Calculations on NaTl$_2$GaBr$_4$ (P2/m) with r2SCAN + SOC yield an energy separation of the spin-split valence bands of 0.00 meV, an α (VB spin splitting) of 0.00 eV Å, a spin-splitting energy ΔE (CB) of 0.00 meV and a linear spin-splitting coefficient of the conduction band of 0.00 eV Å. With r2SCAN+U, we obtain for MnSc$_3$O$_7$ (P2$_1$) an E$_{form}$ of -3.1 eV/atom. With r2SCAN meta-GGA, we obtain for CaNi$_2$Si$_3$ (C2/m) a minimum nickel–silicon bond distance d$_{min}$ of 2.25 Å, a Si–Si nearest-neighbor distance of 2.36 Å, a minimum calcium–silicon bond distance d$_{min}$ of 2.92 Å and a minimum calcium–nickel bond distance d$_{min}$ of 2.97 Å. With r2SCAN meta-GGA, we obtain for LaPt$_3$P (P4mm) an average Bader volume per La atom of 19.1 Å^3, an average Bader volume per Pt atom of 19.8 Å^3 and an average Bader volume per P atom of 13.3 Å^3. With r2SCAN+U, we obtain for NaCeIn2Br6 (R3) a conduction-band density-of-states effective mass of 25 mₑ, a CB effective density of states at 300 K of 3.1e+21 cm⁻³, an energy offset of the next same-spin conduction band of 0.00 eV, a separation between the spin-up and spin-down conduction band minima of 0.86 eV, a valence-band density-of-states effective mass of 20 mₑ and a 300 K effective density of valence-band states N$_V$ of 2.3e+21 cm⁻³. With r2SCAN+rVV10, we obtain for C14H12N2O8 (P-1) an elastic stiffness constant C$_{44}$ of 30.8 GPa, an elastic stiffness constant C$_{55}$ of 12.4 GPa, an elastic stiffness constant C$_{66}$ of 25.9 GPa, an elastic stiffness constant C$_{14}$ of 5.4 GPa, an elastic stiffness constant C$_{15}$ of 3.8 GPa and an elastic stiffness constant C$_{16}$ of 8.8 GPa. Calculations on Hf$_4$Ta$_2$Al$_3$C$_3$ (C2/c) with r2SCAN meta-GGA yield a per-atom electron population of the occupied Hf(5d) states of 3.0, an occupied Hf 5d band center relative to the Fermi level of -2.88 eV, a per-atom electron population of the occupied Ta(5d) states of 3.8, an occupied Ta 5d band center relative to the Fermi level of -3.03 eV, a per-atom electron population of the occupied Al(3p) states of 2.3 and an occupied Al 3p band center relative to the Fermi level of -2.69 eV. Calculations on Ti3Ni2Si3 (Cmcm) with r2SCAN meta-GGA yield a per-atom electron population of the occupied Ti(3d) states of 3.0, an occupied Ti 3d band center relative to the Fermi level of -1.83 eV, a per-atom electron population of the occupied Ni(3d) states of 8.9, an occupied Ni 3d band center relative to the Fermi level of -2.70 eV, a per-atom electron population of the occupied Si(3p) states of 3.2 and an occupied Si 3p band center relative to the Fermi level of -3.77 eV. Calculations on BiMg$_{30}$NiO$_{32}$ (Pmmm) with r2SCAN+U yield a m$_h$* along c of 42 mₑ. Calculations on Fe2Pd3Pt (Cmmm) with r2SCAN meta-GGA yield a Pd–Pd nearest-neighbor distance of 2.67 Å, a minimum iron–palladium bond distance d$_{min}$ of 2.70 Å and a minimum iron–platinum bond distance d$_{min}$ of 2.71 Å. Calculations on RbNiRhS$_3$ (P2$_1$/m) with r2SCAN shifted to the HSE06 gap yield a n (λ = 589 nm, E at 18° to a) of 2.63, a refractive index for 589 nm light polarised parallel to the b-axis of 3.99 and a refractive index at 44° from [001] at a wavelength of 589 nm of 4.37. With r2SCAN meta-GGA, we obtain for TiFeRuGe (F-43m) a valence-band separation E$_{v1}$ − E$_{v2}$ of 0.00 eV. Calculations on Y$_5$Sc$_4$Al$_4$ (C2/m) with r2SCAN meta-GGA yield a magnetization M of 0.0 μB per atom. Calculations on C$_8$H$_{24}$Cl$_4$N$_2$Pd (P4$_2$/mnm) with r2SCAN+rVV10 yield a volume of 10 Å³ per atom. With r2SCAN meta-GGA, we obtain for BaPdPtO$_6$ (P312) an electron effective mass m* of 2.10 mₑ. Calculations on Hg2SeS (P-4m2) with r2SCAN+rVV10 yield a real part of the dielectric constant at a wavelength of 633 nm of 9.1 and an ε″(633 nm) of 4.5. Calculations on Y$_2$Zr$_3$Si$_4$ (P2$_1$/c) with r2SCAN meta-GGA yield a principal EFG component V$_{zz}$ at the Y site of 4.16 ×10²¹ V/m² and an yttrium electric field gradient (EFG) asymmetry parameter of 0.50. Calculations on Cr5Rh6Al (Immm) with r2SCAN meta-GGA yield an E$_{form}$ of -0.3 eV/atom. Calculations on Fr$_8$Br$_4$Cl$_3$ (C2/m) with r2SCAN+rVV10 yield an E$_{form}$ of -1.9 eV/atom. Calculations on NbWMo$_{14}$ (P4/mmm) with r2SCAN meta-GGA yield a real part of the dielectric constant at a wavelength of 633 nm of 0.10 and an ε″(633 nm) of 31. Calculations on Mn2PtS6 (C2/m) with r2SCAN+rVV10 yield a shear modulus of 23.0 GPa, a modulus of elasticity of 58.0 GPa, a negative ratio of transverse to axial strain of 0.26, a theoretical density of 4.80 g/cc, an inverse volume compressibility of 30.7 GPa and a universal anisotropy index A^U of 6.6. With r2SCAN meta-GGA, we obtain for CaPd$_3$Sb$_2$ (C2/m) a mean atoms-in-molecules (AIM) charge on Ca of 1.42 e, a mean atoms-in-molecules (AIM) charge on Pd of -0.50 e and a mean atoms-in-molecules (AIM) charge on Sb of 0.03 e. With r2SCAN meta-GGA, we obtain for Pd$_4$AuIn (C2/m) an ε″ (interband, 3 eV) of 10 and an ε″ (interband, 5 eV) of 5.2. Calculations on Fe2Pd3Ag (P4/mmm) with r2SCAN meta-GGA (remark: metallic, and in good metals electrons carry most of the heat) yield a K/G of 3.34, a speed of sound (longitudinal) of 4.64 km/s, a S-wave velocity V$_S$ of 2.15 km/s, an average sound velocity of 2.42 km/s, a Debye temperature of 295 K and a minimum lattice contribution to the thermal conductivity of 0.84 W/m·K.